| Crystal | System | Functional | Remark | Result |
|---|---|---|---|---|
| the reaction CH3* + O* → CH2* + OH* on Rh(211) | - | harmonic transition-state theory on RPBE//rev-vdW-DF2 | - | log₁₀(k_1/s⁻¹), forward step, per site with θ = 1 for each adsorbed reactant, T = 200 °C -1.6; log₁₀(k_1/s⁻¹), forward step, per site with θ = 1 for each adsorbed reactant, T = 300 °C 0.8; log₁₀(k_1/s⁻¹), forward step, per site with θ = 1 for each adsorbed reactant, T = 400 °C 2.5; log10 of the reverse rate constant in s⁻¹ at 300 °C, per site at unit coverages -0.6 |
| the reaction Ru(C6H6)* → Ru(cyclo[CCHCHCHCHCH])* + H* on Ru(10-15) | - | harmonic transition-state theory on optB88-vdW//rev-vdW-DF2 | the same calculation in rev-vdW-DF2 missed its lab check on barriers; the barrier may be too low, as DFT didn't follow the whole path | log10 k_f(200 °C) in s⁻¹ 4.0; log10 k_f(300 °C) in s⁻¹ 5.5; log10 k_f(400 °C) in s⁻¹ 6.7; log10 of the reverse rate constant in s⁻¹ at 300 °C, per site at unit coverages 5.3 |
| CHNH* → HCN* + H* on the Al-terminated Al3Ta(110) surface | - | harmonic transition-state theory on optB88-vdW//rev-vdW-DF2 | the same calculation in rev-vdW-DF2 missed its lab check on barriers | log10 k_f(200 °C) in s⁻¹ -1.6; log10 k_f(300 °C) in s⁻¹ 0.9; log10 k_f(400 °C) in s⁻¹ 2.7; log10 of the reverse rate constant in s⁻¹ at 300 °C, per site at unit coverages 4.3 |
| NO* dissociation to N* and O* on δ-Ni2Si(100) with Ni termination (indexed with b < a < c) | - | harmonic transition-state theory on optB88-vdW//rev-vdW-DF2 | the same calculation in rev-vdW-DF2 missed its lab check on barriers | log10 k_f(200 °C) in s⁻¹ 1.5; log10 k_f(300 °C) in s⁻¹ 3.3; log10 k_f(400 °C) in s⁻¹ 4.6; log10 of the reverse rate constant in s⁻¹ at 300 °C, per site at unit coverages -8.5 |
| reaction Mo(CH2CHCH2)Cp(CO)2* + H* → MoCp(CO)2* + CH3CHCH2* on Mo(110) precovered with 11.4 H per nm² | 1.75 nm² cell | harmonic transition-state theory on rev-vdW-DF2 | this method missed its lab check on clean surfaces' barriers; an adsorbed state may be short-lived; the path may rise further; only an estimate, as no saddle converged; may be too fast, as any rise to the separated fragments isn't counted | log₁₀(k_1/s⁻¹), forward step, per site with θ = 1 for each adsorbed reactant, T = 200 °C -10.5; log₁₀(k_1/s⁻¹), forward step, per site with θ = 1 for each adsorbed reactant, T = 300 °C -6.0; log₁₀(k_1/s⁻¹), forward step, per site with θ = 1 for each adsorbed reactant, T = 400 °C -2.9 |
| the reaction Si2H6* → SiH3SiH2* + H* on Mo/Si-terminated tetragonal MoSi2(110) | - | harmonic transition-state theory on RPBE//rev-vdW-DF2 | an adsorbate has partly split; it probably has a faster way to split | log10 k_f(200 °C) in s⁻¹ 4.8; log10 k_f(300 °C) in s⁻¹ 6.3; log10 k_f(400 °C) in s⁻¹ 7.3; log10 of the reverse rate constant in s⁻¹ at 300 °C, per site at unit coverages 3.9 |
| H2O(ad) + Cl(ad) → HCl(ad) + OH(ad) on PtSi(011) (Si termination, b < a < c) | - | harmonic transition-state theory on optB88-vdW//rev-vdW-DF2 | the same calculation in rev-vdW-DF2 missed its lab check on barriers; a lower minimum lies just before the saddle | log₁₀(k_1/s⁻¹), forward step, per site with θ = 1 for each adsorbed reactant, T = 200 °C 10.6; log₁₀(k_1/s⁻¹), forward step, per site with θ = 1 for each adsorbed reactant, T = 300 °C 10.9; log₁₀(k_1/s⁻¹), forward step, per site with θ = 1 for each adsorbed reactant, T = 400 °C 11.1 |
| CH3CCH2* → CH3CCH* + H* on the Al-terminated Al3Ti(110) surface | - | harmonic transition-state theory on rev-vdW-DF2 | this method missed its lab check on barriers | log10 k_f(200 °C) in s⁻¹ 9.2; log10 k_f(300 °C) in s⁻¹ 9.8; log10 k_f(400 °C) in s⁻¹ 10.2; log10 of the reverse rate constant in s⁻¹ at 300 °C, per site at unit coverages 7.4 |
| MoO2(NH2)Cl2(ad) → MoO2(HCl)(NH)Cl(ad) step on the Mo/N termination of β-Mo2N(001) | - | harmonic transition-state theory on optB88-vdW//rev-vdW-DF2 | the same calculation in rev-vdW-DF2 missed its lab check on barriers | log10 k_f(200 °C) in s⁻¹ -1.0; log10 k_f(300 °C) in s⁻¹ 1.5; log10 k_f(400 °C) in s⁻¹ 3.2; log10 of the reverse rate coefficient in s⁻¹ at 300 °C 11.3 |
| the reaction cyclo[CH(SiCl)CHCHCHCH]* → (Cp)* + SiCl* on Ru/Si-terminated CsCl-type RuSi(110) | - | harmonic transition-state theory on optB88-vdW//rev-vdW-DF2 | the same calculation in rev-vdW-DF2 missed its lab check on barriers | log10 k_f(200 °C) in s⁻¹ 4.7; log10 k_f(300 °C) in s⁻¹ 6.2; log10 k_f(400 °C) in s⁻¹ 7.2; log10 of the reverse rate constant in s⁻¹ at 300 °C, per site at unit coverages 9.7 |
| the reaction Hf(N(CH3)2)N* + H* → HfN* + HN(CH3)2* on Hf/N-terminated HfN(100) | - | harmonic transition-state theory on rev-vdW-DF2 | this method missed its lab check on barriers; the program warned about an electronic state; the saddle is only one stage's, and another may be higher; DFT didn't follow the whole path | log₁₀(k_1/s⁻¹), forward step, per site with θ = 1 for each adsorbed reactant, T = 200 °C -6.6; log₁₀(k_1/s⁻¹), forward step, per site with θ = 1 for each adsorbed reactant, T = 300 °C -3.0; log₁₀(k_1/s⁻¹), forward step, per site with θ = 1 for each adsorbed reactant, T = 400 °C -0.5; log10 of the reverse rate constant in s⁻¹ at 300 °C, per site at unit coverages 7.3 |
| surface reaction SiCl3I* → SiCl3* + I* on the Si-terminated IrSi(011) surface (axes b < a < c) | - | harmonic transition-state theory on optB88-vdW//rev-vdW-DF2 | the same calculation in rev-vdW-DF2 missed its lab check on barriers | log10 k_f(200 °C) in s⁻¹ 9.6; log10 k_f(300 °C) in s⁻¹ 10.1; log10 k_f(400 °C) in s⁻¹ 10.5; log10 of the reverse rate constant in s⁻¹ at 300 °C, per site at unit coverages -4.2; reactive sticking coefficient at 300 °C (log10) -0.8 |
| cyclo[CH(SiI2)CHCHCHCH]* → cyclo[CH(SiI)CHCHCHCH]* + I* on Co/Si-terminated CoSi(100) | - | harmonic transition-state theory on r2SCAN+rVV10//rev-vdW-DF2 | the same calculation in rev-vdW-DF2 missed its lab check on barriers; a bond is so stretched that an adsorbate may be little more than its pieces; the slab's lower magnetic state isn't used | log10 k_f(200 °C) in s⁻¹ 7.5; log10 k_f(300 °C) in s⁻¹ 8.3; log10 k_f(400 °C) in s⁻¹ 8.9 |
| dissociation of adsorbed WOCl2 into WOCl* and Cl* on Si-terminated t-WSi2(112) (tetragonal) | - | harmonic transition-state theory on rev-vdW-DF2 | this method missed its lab check on barriers | log10 k_f(200 °C) in s⁻¹ 11.6; log10 k_f(300 °C) in s⁻¹ 11.8; log10 k_f(400 °C) in s⁻¹ 12.0; log10 of the reverse rate constant in s⁻¹ at 300 °C, per site at unit coverages 2.6 |
| reaction Sc(cyclo[CCHCHCHCH])* → Sc* + cyclo[CCHCHCHCH]* on Al/Sc-terminated Al3Sc(111) precovered with 13.8 Al per nm² | 1.16 nm² cell | harmonic transition-state theory on optB88-vdW//rev-vdW-DF2 | the same calculation in rev-vdW-DF2 missed its lab check on clean surfaces' barriers; the surface itself rearranges; DFT didn't follow the whole path | log10 k_f(200 °C) in s⁻¹ -13.1; log10 k_f(300 °C) in s⁻¹ -8.6; log10 k_f(400 °C) in s⁻¹ -5.3 |
| decomposition of adsorbed Al(N(CH3)2)3F to adsorbed Al(N(CH3)2)2F and adsorbed N(CH3)2 on RuAl(100) with Al termination | - | harmonic transition-state theory on rev-vdW-DF2 | this method missed its lab check on barriers | log10 k_f(200 °C) in s⁻¹ 7.6; log10 k_f(300 °C) in s⁻¹ 8.5; log10 k_f(400 °C) in s⁻¹ 9.2; log10 of the reverse rate constant in s⁻¹ at 300 °C, per site at unit coverages 4.6 |
| the reaction CH3C(CH3)NC* → CH3C(CH2)NC* + H* on Ni/Si-terminated NiSi(111) | - | harmonic transition-state theory on optB88-vdW//rev-vdW-DF2 | the same calculation in rev-vdW-DF2 missed its lab check on barriers | log10 k_f(200 °C) in s⁻¹ -1.7; log10 k_f(300 °C) in s⁻¹ 0.8; log10 k_f(400 °C) in s⁻¹ 2.5 |
| WO2(C2H5)Cl(ads) → WO2(C2H4)Cl(ads) + H(ads) on the W(110) surface | - | harmonic transition-state theory on RPBE//rev-vdW-DF2 | - | log10 k_f(200 °C) in s⁻¹ -2.5; log10 k_f(300 °C) in s⁻¹ 0.1; log10 k_f(400 °C) in s⁻¹ 1.9; log10 of the reverse rate constant in s⁻¹ at 300 °C, per site at unit coverages -1.6 |
| C2H5_ads → CH3_ads + CH2_ads on ScSi(010) (Sc/Si-term., c < a < b) | - | harmonic transition-state theory on rev-vdW-DF2 | this method missed its lab check on barriers | log10 k_f(200 °C) in s⁻¹ -6.9; log10 k_f(300 °C) in s⁻¹ -3.2; log10 k_f(400 °C) in s⁻¹ -0.6 |
| reaction Ti(N(CH3)2)(NH3)(Cp)* → Ti(HN(CH3)2)(NH2)(Cp)* on N/Ti-terminated TiN(100) | - | harmonic transition-state theory on optB88-vdW//rev-vdW-DF2 | the same calculation in rev-vdW-DF2 missed its lab check on barriers; further bonds break past the saddle | log10 k_f(200 °C) in s⁻¹ 2.2; log10 k_f(300 °C) in s⁻¹ 3.9; log10 k_f(400 °C) in s⁻¹ 5.2; log10 of the reverse rate coefficient in s⁻¹ at 300 °C 4.1 |
| CHCHCHCCCHO(ads) → CCHCHCCCHO(ads) + H(ads) on the Ir(211) surface | - | harmonic transition-state theory on r2SCAN+rVV10//rev-vdW-DF2 | the same calculation in rev-vdW-DF2 missed its lab check on barriers | log10 k_f(200 °C) in s⁻¹ 9.1; log10 k_f(300 °C) in s⁻¹ 9.9; log10 k_f(400 °C) in s⁻¹ 10.4; log10 of the reverse rate constant in s⁻¹ at 300 °C, per site at unit coverages 4.3 |
| SiHI3* → SiI3* + H* on the Si-terminated NiSi2(111) surface | - | harmonic transition-state theory on optB88-vdW//rev-vdW-DF2 | the same calculation in rev-vdW-DF2 missed its lab check on barriers | log10 k_f(200 °C) in s⁻¹ 8.5; log10 k_f(300 °C) in s⁻¹ 9.3; log10 k_f(400 °C) in s⁻¹ 9.9; log10 of the reverse rate constant in s⁻¹ at 300 °C, per site at unit coverages 0.7; reactive sticking coefficient at 300 °C (log10) -1.3 |
| reaction Cu(acac)2* → Cu(acac)* + acac* on Al-terminated θ-CuAl2(001) precovered with 21.9 Cu per nm² | 1.83 nm² cell, acac: acetylacetonate | harmonic transition-state theory on rev-vdW-DF2 | this method missed its lab check on clean surfaces' barriers; the surface itself rearranges; the layer rearranges into a lower form than its reference; an adsorbed state may be short-lived; it may split as it lands; the barrier may be far too high, as the path may not begin at the reactant's lowest pose; counts from the reactant's rearranged layer; the layer is metastable; may be too fast, as any rise to the separated fragments isn't counted | log10 k_f(200 °C) in s⁻¹ 9.2; log10 k_f(300 °C) in s⁻¹ 10.0; log10 k_f(400 °C) in s⁻¹ 10.5 |
| the reaction TiBr2* + H* → TiBr* + HBr* on Si-terminated C54-TiSi2(111) | - | harmonic transition-state theory on optB88-vdW//rev-vdW-DF2 | the same calculation in rev-vdW-DF2 missed its lab check on barriers | log₁₀(k_1/s⁻¹), forward step, per site with θ = 1 for each adsorbed reactant, T = 200 °C -1.9; log₁₀(k_1/s⁻¹), forward step, per site with θ = 1 for each adsorbed reactant, T = 300 °C 0.7; log₁₀(k_1/s⁻¹), forward step, per site with θ = 1 for each adsorbed reactant, T = 400 °C 2.6; log10 of the reverse rate constant in s⁻¹ at 300 °C, per site at unit coverages 11.6 |